TiW2N4 in Pnnm, no. 58 by r2SCAN meta-GGA -> bulk modulus B 282 GPa
CaFe15InSi15O48 in P1, no. 1 by r²SCAN+U -> bulk modulus B 90 GPa